DFT results

formula & symmetry & case & method & remark & result \\
\hline
Ir$_2$NpSi$_2$ (100) surface & #129 & 8.2-Å-thick slab & LDA & not the ground state & work function 4.55 eV \\
CaCo$_2$PSi & #107 & - & PBEsol+DMFT & - & largest lasting moment of a d shell in the paramagnet 0.161 μB; largest instantaneous moment of a d shell 1.361 μB \\
Ca3Pd2Sn3 & P-1 & neutral Sn vacancy (3-fold site), 32-atom cell, from the pure elements & SevenNet-0 (machine-learned potential) & - & defect formation energy 1.82 eV \\
AsGe$_2$La$_6$Te$_3$ & #2 & neutral native germanium interstitial, 36-atom host supercell & r2SCAN & - & largest shift of a host atom 0.429 Å \\
GeInMg$_2$Sr & #107 & neutral strontium vacancy defect, 25-atom supercell, elemental reference states & r2SCAN & - & defect formation energy 2.85 eV \\
RhRu$_4$Sc$_5$ (110) surface & #123 & 4.5-Å-thick slab & r2SCAN & - & density of states within about 0.2 eV of the Fermi level 0.735 states/eV per atom \\
LaRh$_2$Ti$_2$ & #139 & neutral antisite lanthanum on the titanium sublattice, 25-atom host supercell & r2SCAN & - & density of states within about 0.4 eV of the Fermi level 0.858 states/eV per atom \\
gallium(II) oxide (100) surface & #71 & 9.8-Å-thick slab & HISS & - & ionization potential 5.48 eV \\